1. ZrP2O6H2 (P-3m1), +1.6% (0001) biaxial strain, out-of-plane dimension fixed: HLE17 (remark: doubtful) electron effective mass 1.56 m_e
2. Zr3P (I-4): BEEF-vdW calculated band gap 0.00 eV
3. InAl2N2Sb (P3m1): MS-B86bl (remark: doubtful: it includes the strain energy of another functional's geometry) formation energy -0.06 eV/atom
4. BiHfBa2O6 (C2/m): mBEEF (remark: doubtful: it includes the strain energy of another functional's geometry) formation energy -2.79 eV/atom
5. Ga2In2P3As (Pm), +1.5% (001) biaxial strain, out-of-plane dimension fixed: r2SCAN electron effective mass 0.07 m_e
6. VK2Cl5Br (I4mm), constrained to the Tl2VCl5Br lattice: HSE06 magnetic moment 0.11 μB/atom
7. Cu2C2N2SeO (P3m1): r²SCAN50 calculated band gap 3.55 eV
8. WMnSr2O6 (P2_1/c), +2.4% (100) biaxial strain, out-of-plane dimension fixed: PBEsol (remark: not the ground state) electron effective mass 0.76 m_e
9. PdNiYb2Sb2 (P-4m2): HSEsol (remark: doubtful: the run may have ended in a false, metastable or unconverged electronic or spin state) volume 22.3 Å³/atom
10. Ag2Sr2PSb (P-6m2): LDA density of states within about 0.2 eV of the Fermi level 0.039 states/eV per atom
11. ZrHf4S8Te2 (C2/m), at 2 GPa: vdW-DF density of states within about 0.4 eV of the Fermi level 0.191 states/eV per atom
12. KPrS2 (R-3m), +0.8% biaxial strain in the (0001) plane: r²SCAN+SOC calculated band gap 0.00 eV
13. IrRh6In (P4/mmm), +3% uniaxial strain along [001]: HSE06 calculated band gap 0.00 eV
14. CSe2 (carbon diselenide) (Pa-3), at 4 GPa: rVV10 volume 23.5 Å³/atom
15. Li4UO5 (I4/m), +2.25% biaxial strain in the (001) plane, other dimensions held: r2SCAN lowest optical phonon at the zone centre (negative if imaginary) 118.8 cm⁻¹, mean electronic relative permittivity 3.886, long-wavelength refractive index (mean over directions) 1.971, birefringence (extraordinary less ordinary index) 0.063
16. MnCoSi (I4mm): PBEsol density of states within about 0.2 eV of the Fermi level 0.642 states/eV per atom, mean Fermi velocity 2.776 10⁵ m/s, spin polarisation near the Fermi level 63.82 %, shear modulus (Hill average) 104.1 GPa, Young's modulus (Hill average) 271.9 GPa, elastic constant C11 382.9 GPa
17. PbSn3Rh2 (Fmm2): rMS-RPBEl volume 20.2 Å³/atom
18. Pd3Sb2Sn3 (R-3m): PBEsol density 9.066 g/cm³, mean distance to the nearest neighbour 2.865 Å, lattice constant a 6.845 Å, lattice constant c 12.45 Å, mean distance from the Sb site to its 6 nearest neighbours 2.865 Å
19. Ga6Se3S2 (R-3m): PBEsol formation energy -0.37 eV/atom
20. In5Al3P4Sb4 (R3m), +1.6% biaxial strain in the (0001) plane: HSE06 calculated smallest direct gap 0.205 eV, energy relative to the unstrained cell 5.376 meV/atom, mean in-plane stress, positive in tension 1.887 GPa
21. LaPt4In (Cmmm): AM05 reflectance at 589 nm 61.27 %, refractive index at 589 nm 2.616, extinction coefficient at 589 nm 3.734, refractive index at 193 nm 1.667, extinction coefficient at 193 nm 1.541
22. Al5Fe (P-62m): SevenNet-0 (machine-learned potential) elastic constant C44 33.51 GPa, Poisson's ratio (Hill average) 0.339, longitudinal speed of sound in a polycrystal 6.687 km/s, transverse speed of sound in a polycrystal 3.299 km/s, elastic Debye temperature 453.1 K
23. In3Ra2BaSi3H3 (R3): PET-MAD-S 1.6 (machine-learned potential) shear modulus (Hill average) 26.54 GPa, Young's modulus (Hill average) 65.92 GPa, elastic constant C11 91.24 GPa, elastic constant C12 25.90 GPa, elastic constant C13 25.66 GPa, elastic constant C33 56.23 GPa
24. SiTe (C2), +0.5% uniaxial strain along [100]: HISS calculated smallest direct gap 1.295 eV